Computed values

[DFT-HSE06] Mg3Gd2Ni2 (1 1 0) (Cmmm), 11.4 Å thick film: net spin moment = 2.13 μB per atom
[DFT-r2SCAN] Y4Ni2Si3Ge (Cm): net spin moment = 0.11 μB per atom
[rev-vdW-DF2] Co3PtNi2, slab model of the (001) surface, with a thickness of about 10 Å: net spin moment = 1.18 μB per atom
[DFT-PBEsol] PtFeO2 (11-20) (R-3m), 5.6 Å thick film: net spin moment = 0.55 μB per atom
[PBEsol+U+SOC] Pu2SOF2 (P-4m2): net spin moment = 1.55 μB per atom
[HISS] Lu4Sc2IrO12 (P1): net spin moment = 0.16 μB per atom
[rMS-RPBEl] Fe11Si (Cmmm): net spin moment = 1.97 μB per atom
[DFT-HSE06] Sr2Mn2SnO8 (C2/m): net spin moment = 0.46 μB per atom
[HSE12] LaFeF6 (Fm-3m): net spin moment = 0.62 μB per atom
[DFT-HSE06] Cr4AlTe8 (F-43m), (001) surface, 5.5 Å film: net spin moment = 0.85 μB per atom
[HSE06+D3(BJ)] MnV2S6 (C2/m) (remark: doubtful): net spin moment = 0.06 μB per atom
[BEEF-vdW] Ti4Mn4VFe3Al4 (P-43m) (remark: doubtful): net spin moment = 0.77 μB per atom